[RPBE + harmonic transition-state theory on rescaled r2SCAN geometries and vibrations] TiSi2 in Fddd, B migration by the interstitial mechanism, with a the shortest axis and c the longest, in the fastest direction, along [010], under 1 bar each of B2H6 and H2, as if the solution stayed dilute and no compound formed (remark: not checked against measurements; beyond the dilute limit, so only a formal value): log10 permeability in atoms/(m·s) at 400 °C = 11.4, log10 permeability in atoms/(m·s) at 800 °C = 17.7
[r2SCAN + harmonic transition-state theory] wolfram (W) in Im-3m, chlorine interstitial migration, under 1 bar each of HCl and H2, as if the solution stayed dilute and no compound formed (remark: not checked against measurements): log10 permeability in atoms/(m·s) at 100 °C = -112.4, log10 permeability in atoms/(m·s) at 400 °C = -54.8, log10 permeability in atoms/(m·s) at 800 °C = -28.1
[r2SCAN+rVV10 + harmonic transition-state theory on rescaled r2SCAN geometries and vibrations] titanium (Ti) in P6₃/mmc, oxygen interstitial migration, in the fastest direction, nearly isotropic, under 1 bar of O2, as if the solution stayed dilute and no compound formed (remark: the same calculation in r2SCAN missed its lab check on diffusivities; beyond the dilute limit, so only a formal value): log10 permeability in atoms/(m·s) at 100 °C = 70.2, log10 permeability in atoms/(m·s) at 400 °C = 46.9, log10 permeability in atoms/(m·s) at 800 °C = 36.2
[RPBE + harmonic transition-state theory on rescaled r2SCAN geometries and vibrations] Nb in Im-3m, H migration by the interstitial mechanism, no tunneling, under 1 bar of H2, as if the solution stayed dilute and no compound formed (remark: the same calculation in r2SCAN missed its lab check on activation energies; rough, as the barrier is comparable to kT; beyond the dilute limit, so only a formal value): log10 permeability in atoms/(m·s) at 100 °C = 20.5, log10 permeability in atoms/(m·s) at 400 °C = 19.9, log10 permeability in atoms/(m·s) at 800 °C = 19.6
[r2SCAN+rVV10 + harmonic transition-state theory on rescaled r2SCAN geometries and vibrations] Ni3Al in Pm-3m, O migration by the interstitial mechanism, under 1 bar each of H2O and H2, as if the solution stayed dilute and no compound formed (remark: not checked against measurements; run without spin, though r2SCAN would give the crystal moments): log10 permeability in atoms/(m·s) at 100 °C = -16.2, log10 permeability in atoms/(m·s) at 400 °C = 0.1, log10 permeability in atoms/(m·s) at 800 °C = 7.8
[r2SCAN + harmonic transition-state theory] rhodium aluminide (RhAl) in Pm-3m, fluorine interstitial migration, under 1 bar of F2, as if the solution stayed dilute and no compound formed (remark: not checked against measurements): log10 permeability in atoms/(m·s) at 100 °C = -2.1, log10 permeability in atoms/(m·s) at 400 °C = 7.0, log10 permeability in atoms/(m·s) at 800 °C = 11.2
[r2SCAN+rVV10 + harmonic transition-state theory on rescaled r2SCAN geometries and vibrations] iridium dioxide (IrO₂) in P4₂/mnm, fluorine interstitial migration, in the fastest direction, along [001], under 1 bar of F2, as if the solution stayed dilute and no compound formed (remark: not checked against measurements): log10 permeability in atoms/(m·s) at 100 °C = -9.7, log10 permeability in atoms/(m·s) at 400 °C = 2.8, log10 permeability in atoms/(m·s) at 800 °C = 8.7
[RPBE + harmonic transition-state theory on rescaled r2SCAN geometries and vibrations] elemental silver (Ag) in Fm-3m, fluorine interstitial migration, under 1 bar of F2, as if the solution stayed dilute and no compound formed (remark: not checked against measurements; beyond the dilute limit, so only a formal value): log10 permeability in atoms/(m·s) at 100 °C = 26.4, log10 permeability in atoms/(m·s) at 400 °C = 22.8, log10 permeability in atoms/(m·s) at 800 °C = 21.2
[r2SCAN+rVV10 + harmonic transition-state theory on rescaled r2SCAN geometries and vibrations] copper dialuminide (CuAl₂) in I4/mcm, hydrogen interstitial migration, no tunneling, in the fastest direction, along [001], under 1 bar of H2, as if the solution stayed dilute and no compound formed (remark: not checked against measurements; in at least one functional the barrier is too small to resolve; rough, as the barrier is comparable to kT): log10 permeability in atoms/(m·s) at 100 °C = 12.8, log10 permeability in atoms/(m·s) at 400 °C = 15.3, log10 permeability in atoms/(m·s) at 800 °C = 16.5
[RPBE + harmonic transition-state theory] cobalt metal (Co) in Fm-3m, fluorine interstitial migration, ferromagnetic, under 1 bar each of HF and H2, as if the solution stayed dilute and no compound formed (remark: not checked against measurements): log10 permeability in atoms/(m·s) at 100 °C = -43.9, log10 permeability in atoms/(m·s) at 400 °C = -16.3, log10 permeability in atoms/(m·s) at 800 °C = -3.5
[PBEsol + harmonic transition-state theory on rescaled r2SCAN geometries and vibrations] TiAlN₂ in I4₁/amd, oxygen interstitial migration, at rest O takes a site of N and pushes that atom out, in the fastest direction, within the (001) plane, under 1 bar each of H2O and H2, as if the solution stayed dilute and no compound formed (remark: not checked against measurements): log10 permeability in atoms/(m·s) at 100 °C = -53.3, log10 permeability in atoms/(m·s) at 400 °C = -20.4, log10 permeability in atoms/(m·s) at 800 °C = -5.0
[RPBE + harmonic transition-state theory on rescaled r2SCAN geometries and vibrations] tantalum monocarbide (TaC) in Fm-3m, oxygen interstitial migration, under 1 bar each of H2O and H2, as if the solution stayed dilute and no compound formed (remark: not checked against measurements): log10 permeability in atoms/(m·s) at 100 °C = -55.0, log10 permeability in atoms/(m·s) at 400 °C = -21.4, log10 permeability in atoms/(m·s) at 800 °C = -5.7
[r2SCAN + harmonic transition-state theory] ruthenium monosilicide (RuSi) in Pm-3m, sulfur interstitial migration, under 1 bar of S2, as if the solution stayed dilute and no compound formed (remark: not checked against measurements; the small cell strains the interstitial, raising its energy; the small cell strains the saddle, raising its energy): log10 permeability in atoms/(m·s) at 100 °C = -80.1, log10 permeability in atoms/(m·s) at 400 °C = -36.6, log10 permeability in atoms/(m·s) at 800 °C = -16.4
[r2SCAN + harmonic transition-state theory] platinum (Pt) in Fm-3m, chlorine interstitial migration, under 1 bar of Cl2, as if the solution stayed dilute and no compound formed (remark: not checked against measurements; run without spin, though r2SCAN would give the crystal moments; the small cell strains the interstitial, raising its energy; the small cell strains the saddle, raising its energy): log10 permeability in atoms/(m·s) at 100 °C = -67.4, log10 permeability in atoms/(m·s) at 400 °C = -29.5, log10 permeability in atoms/(m·s) at 800 °C = -11.8
[RPBE + harmonic transition-state theory on rescaled r2SCAN geometries and vibrations] OsAl in Pm-3m, chlorine interstitial migration, under 1 bar of Cl2, as if the solution stayed dilute and no compound formed (remark: not checked against measurements; the small cell strains the saddle, raising its energy; the barrier differs much at the rougher settings that chose the path): log10 permeability in atoms/(m·s) at 100 °C = -76.8, log10 permeability in atoms/(m·s) at 400 °C = -34.7, log10 permeability in atoms/(m·s) at 800 °C = -15.1
[PBEsol + harmonic transition-state theory on rescaled r2SCAN geometries and vibrations] titanium trialuminide (TiAl₃) in I4/mmm, nitrogen interstitial migration, in the fastest direction, within the (001) plane, under 1 bar each of NH3 and H2, as if the solution stayed dilute and no compound formed (remark: not checked against measurements; beyond the dilute limit, so only a formal value): log10 permeability in atoms/(m·s) at 100 °C = 5.6, log10 permeability in atoms/(m·s) at 400 °C = 13.8, log10 permeability in atoms/(m·s) at 800 °C = 17.8
[RPBE + harmonic transition-state theory on rescaled r2SCAN geometries and vibrations] Cu in Fm-3m, O migration by the interstitial mechanism, under 1 bar of O2, as if the solution stayed dilute and no compound formed (remark: the same calculation in r2SCAN missed its lab check on diffusivities): log10 permeability in atoms/(m·s) at 100 °C = 5.4, log10 permeability in atoms/(m·s) at 400 °C = 11.0, log10 permeability in atoms/(m·s) at 800 °C = 13.7
[RPBE + harmonic transition-state theory on rescaled r2SCAN geometries and vibrations] AuAl2 in Fm-3m, H migration by the interstitial mechanism, no tunneling, under 1 bar of H2, as if the solution stayed dilute and no compound formed (remark: not checked against measurements; rough, as the barrier is comparable to kT): log10 permeability in atoms/(m·s) at 100 °C = 2.5, log10 permeability in atoms/(m·s) at 400 °C = 9.8, log10 permeability in atoms/(m·s) at 800 °C = 13.2
[r2SCAN + harmonic transition-state theory] metallic rhodium (Rh) in Fm-3m, iodine interstitial migration, on the way I takes a site of Rh and pushes that atom out, under 1 bar each of HI and H2, as if the solution stayed dilute and no compound formed (remark: not checked against measurements; the small cell strains the interstitial, raising its energy; the small cell strains the saddle, raising its energy; one saddle of the network is mostly a move of host atoms, with an assumed prefactor; the barrier differs much at the rougher settings that chose the path): log10 permeability in atoms/(m·s) at 100 °C = -108.9, log10 permeability in atoms/(m·s) at 400 °C = -52.5, log10 permeability in atoms/(m·s) at 800 °C = -26.4
[PBEsol + harmonic transition-state theory on rescaled r2SCAN geometries and vibrations] titanium monoaluminide (TiAl) in P4/mmm, phosphorus interstitial migration, in the fastest direction, along [001], under 1 bar each of PH3 and H2, as if the solution stayed dilute and no compound formed (remark: not checked against measurements; run without spin, though r2SCAN would give the crystal moments): log10 permeability in atoms/(m·s) at 100 °C = -6.7, log10 permeability in atoms/(m·s) at 400 °C = 6.8, log10 permeability in atoms/(m·s) at 800 °C = 13.2
[r2SCAN + harmonic transition-state theory] aluminium (Al) in Fm-3m, nitrogen interstitial migration, under 1 bar of N2, as if the solution stayed dilute and no compound formed (remark: this method missed its lab check on diffusivities; beyond the dilute limit, so only a formal value): log10 permeability in atoms/(m·s) at 100 °C = 15.4, log10 permeability in atoms/(m·s) at 400 °C = 16.8, log10 permeability in atoms/(m·s) at 800 °C = 17.6
[r2SCAN + harmonic transition-state theory] Ta2C in P-3m1, H migration by the interstitial mechanism, no tunneling, in the fastest direction, within the (001) plane, under 1 bar of H2, as if the solution stayed dilute and no compound formed (remark: not checked against measurements; beyond the dilute limit, so only a formal value): log10 permeability in atoms/(m·s) at 100 °C = 14.8
[r2SCAN + harmonic transition-state theory] ruthenium metal (Ru) in P6₃/mmc, carbon interstitial migration, in the fastest direction, along [001], under 1 bar each of CH4 and H2, as if the solution stayed dilute and no compound formed (remark: this method missed its lab check on diffusivities): log10 permeability in atoms/(m·s) at 100 °C = -27.0, log10 permeability in atoms/(m·s) at 400 °C = -2.5, log10 permeability in atoms/(m·s) at 800 °C = 9.1
[r2SCAN+rVV10 + harmonic transition-state theory on rescaled r2SCAN geometries and vibrations] molybdenum (Mo) in Im-3m, nitrogen interstitial migration, under 1 bar each of NH3 and H2, as if the solution stayed dilute and no compound formed (remark: the same calculation in r2SCAN missed its lab check on diffusivities): log10 permeability in atoms/(m·s) at 100 °C = -3.1, log10 permeability in atoms/(m·s) at 400 °C = 8.8, log10 permeability in atoms/(m·s) at 800 °C = 14.6